First-principles data

1. V6FeSi [Pm-3]: r2SCAN meta-GGA largest spin moment within a sphere 1.51 μB
2. Cs2MgU2S6 [C2/m]: r²SCAN+rVV10 site moments (U) 1.92 μB
3. Ca2TeO5 [P2_1/c]: r2SCAN meta-GGA electrons per atom (filled shells, Te 5s) 0.7, band centre from the valence band top (filled shells, Te 5s) -9.18 eV, electrons per atom (filled shells, Te 5p) 1.2, band centre from the valence band top (filled shells, Te 5p) -5.09 eV, electrons per atom (filled shells, O 2p) 5.2, band centre from the valence band top (filled shells, O 2p) -2.08 eV
4. Ti(HPO3)2 [P-3]: r²SCAN+U+rVV10 shifted to the HSE06 gap refractive index at long wavelengths 1.81, electronic permittivity 3.29, refractive index at 589 nm 1.86, birefringence at long wavelengths 0.086, birefringence at 589 nm 0.095, Abbe number 27
5. Ti2Au [I4/mmm]: r2SCAN meta-GGA volume 17 Å³/atom
6. Ti3AuCN [P-3m1]: r2SCAN meta-GGA interband ε2 (3 eV) 11, interband ε2 (5 eV) 9.3
7. Sc2CoPt [P4/mmm]: r2SCAN meta-GGA width of hyperbolic range 0.00 eV, mean interband ε2 from 800 to 2500 nm 15
8. C15 ScAl2 [Fd-3m]: r2SCAN meta-GGA unscreened plasma energy of free electrons 4.17 eV, lowest plasmon 15.14 eV, plasmonic quality −ε1/ε2 at 633 nm 0.08, sunlight absorbed by an opaque piece 40 %, daylight through a 10 nm film 16 %, mean interband ε2 from 800 to 2500 nm 27
9. ordered Ba1.5Sr0.5Ni [C2/m]: r²SCAN+rVV10 volume 42 Å³/atom
10. CsRu2O8 [R-3m]: r2SCAN meta-GGA nearest neighbours (Ru–O) 1.70 Å, nearest neighbours (Cs–O) 3.12 Å
11. TaMo7 [Cmmm]: r2SCAN meta-GGA permittivity at 633 nm (ε1) 0.08, permittivity at 633 nm (ε2) 29
12. potassium orthogermanate [P2_1/c]: r2SCAN meta-GGA energy of formation -1.8 eV/atom
13. RbTh2(PO4)3 [C2/c]: r2SCAN meta-GGA calculated least direct gap with spin-orbit coupling 5.31 eV
14. green phase Er211: r2SCAN meta-GGA shear modulus 76.2 GPa, Young's modulus 194 GPa, Poisson ratio 0.27, density 8.53 g/cm³, hydrostatic bulk modulus 139 GPa, universal anisotropy index 0.38
15. Na4CrIr3S8 [R-3m]: r2SCAN meta-GGA electron mass (in the ab plane) 0.70 m_e, electron mass (along c) 1.4 m_e
16. Ba3PdAs4 [Immm]: r²SCAN+rVV10 absorption of a small sphere in water (400 to 700 nm) 10 μm²/μm³, absorption of a small sphere in water (700 to 1350 nm) 3.1 μm²/μm³
17. Ca3MoN4 [Pmn21]: r2SCAN meta-GGA electron mass (along c) 1.9 m_e, electron mass (along a) 2.0 m_e, electron mass (along b) 3.2 m_e
18. BeGa2S4 [I-4]: r²SCAN + spin-orbit coupling valence split off energy 0.082 eV, valence spin splitting 0.00 meV, conduction spin splitting 0.00 meV
19. CsScNpSe5 [Cmcm]: r²SCAN+rVV10 energy of formation -1.6 eV/atom
20. Li2VOF4 [Cc]: r²SCAN+U energy above hull 19 meV/atom, density 2.95 g/cm³
21. Au2Sn [I4/mmm]: r2SCAN meta-GGA unscreened plasma energy of free electrons 7.55 eV, least unscreened plasma energy over polarisations 6.47 eV, lowest plasmon 10.06 eV, plasmonic quality −ε1/ε2 at 633 nm 0.63, sunlight absorbed by an opaque piece 26 %, daylight through a 10 nm film 19 %
22. BaCd2Si3O9 [P-1]: r2SCAN meta-GGA electrons per atom (filled shells, O 2p) 5.2, band centre from the valence band top (filled shells, O 2p) -2.59 eV
23. Pt2Sn5 [R-3m]: r2SCAN meta-GGA interband ε2 (3 eV) 13, interband ε2 (5 eV) 6.4
24. Sc8AgGa2 [C2/m]: r2SCAN meta-GGA resistivity times mean free path along worst axis 64.7 ×10⁻¹⁶ Ω m²
25. SrSn2Bi2 [P21/m]: r²SCAN+rVV10 energy of formation -0.3 eV/atom
26. K2Pb(BO3)2 [R-3m]: r2SCAN meta-GGA quadrupole coupling size (O) 6.31 MHz, highest NQR line (O) 1.68 MHz
27. Y8PdCu2 [C2/m]: r2SCAN meta-GGA bulk modulus 53 GPa
28. CaAg4Au8 [I4/mmm]: r2SCAN meta-GGA permittivity at 633 nm (ε1) -15, permittivity at 633 nm (ε2) 8.2
29. YWO4 [C2]: r²SCAN+U mean Bader basin volume (Y) 12.0 Å³, mean Bader basin volume (W) 10.5 Å³, mean Bader basin volume (O) 12.7 Å³
30. TiTa3(PO4)6 [P1]: HSE06 hybrid DFT sizes of the largest moments within atomic spheres (Ti) 0.72 μB
31. GeVF4 [Pmn21]: r²SCAN+U quadrupole coupling size (V) 5.05 MHz, highest NQR line (V) 1.05 MHz
32. Sc8C4N [R-3m]: r2SCAN meta-GGA resistivity times mean free path along worst axis 94.0 ×10⁻¹⁶ Ω m², spin polarisation of current -47 %